Ti3MoNi2 in P4/mmm, (110) surface, 4.4 Å film by DFT (PBEsol) → surface energy 2.14 J/m2
YRh2GaSi in P4/nmm, (100) slab, film 6.1 angstroms in thickness by r2SCAN meta-GGA → surface energy 1.61 J/m2
Sc3As2Se in Immm, (100) slab, film 7.6 angstroms in thickness by rMS-RPBEl (remark: doubtful: it includes the strain energy of another functional's geometry) → surface energy 1.14 J/m2
MgGa2SiN4 in I-42m, (100) slab, film 6.8 angstroms in thickness by DFT (PBEsol) → surface energy 3.31 J/m2